Simulation summary

| formula | case | method | remark | result |
|---|---|---|---|---|
| fcc Cu Σ5(210)[001] symmetric tilt grain boundary with substitutional Cl | areal density of 1 Cl per 0.14 nm² of interface, extension normal to the interface at 0 K, in-plane cell vectors frozen, 30-site bicrystal, minimum width 3.6 Å, interfaces 12 Å apart, strain relative to the Cl-free bicrystal length, tensile stress positive | RPBE | - | σ<sub>n</sub> at ε = 18% 0.8 GPa; σ<sub>n</sub> at ε = 21% 2.9 GPa; σ<sub>n</sub> at ε = 24% 5.4 GPa; σ<sub>n</sub> at ε = 27% 7.4 GPa; σ<sub>n</sub> at ε = 30% 9.2 GPa; σ<sub>n</sub> at ε = 33% 10.6 GPa |
| the (10-11)[1-210] symmetric tilt grain boundary in hcp Ru | pulled along its normal at 0 K with the lateral lattice held, 28-site bicrystal 2.7 Å across at its narrowest with boundaries 14 Å apart, 450 eV cutoff, strain counted from the clean bicrystal's length, tension positive | RPBE | - | σ<sub>n</sub> at ε = 0% -0.1 GPa; σ<sub>n</sub> at ε = 3% 14.0 GPa; σ<sub>n</sub> at ε = 6% 24.5 GPa; σ<sub>n</sub> at ε = 9% 31.6 GPa; σ<sub>n</sub> at ε = 12% 34.7 GPa; σ<sub>n</sub> at ε = 13.5% 35.6 GPa |
| Σ3 (111)[1-10] symmetric tilt grain boundary in L12 Al3Sc | loading along the GB normal at 0 K, no Poisson relaxation, 40-site bicrystal cell, narrowest dimension 5.8 Å, GB separation 12 Å, cutoff 450 eV, strain from clean bicrystal length L<sub>0</sub>, σ > 0 in tension | RPBE | - | σ<sub>n</sub> at ε = 18% 12.4 GPa; σ<sub>n</sub> at ε = 18.75% 10.7 GPa; σ<sub>n</sub> at ε = 19.5% 9.4 GPa |
| Cd substituting for Ti at the (11-21)[1-100] symmetric tilt grain boundary in hcp Ti | areal density of 1 Cd per 0.25 nm² of interface, extension normal to the interface at 0 K, in-plane cell vectors frozen, 36-site bicrystal, minimum width 5.1 Å, interfaces 13 Å apart, strain relative to the Cd-free bicrystal length, tensile stress positive | r2SCAN meta-GGA | a lower structure of the boundary may exist; the cell's two boundaries interact; the boundary hardly binds this guest, so it's unlikely to reach this coverage | σ<sub>n</sub> at ε = 15.75% 14.6 GPa |
| Ga substituting for Al at the Σ7 (321)[-111] symmetric tilt grain boundary in fcc Al | areal density of 1 Ga per 0.30 nm² of interface, extension normal to the interface at 0 K, in-plane cell vectors frozen, 52-site bicrystal, minimum width 4.9 Å, interfaces 14 Å apart, strain relative to the Ga-free bicrystal length, tensile stress positive | r2SCAN meta-GGA | not fully relaxed | σ<sub>n</sub> at ε = 27% 6.2 GPa |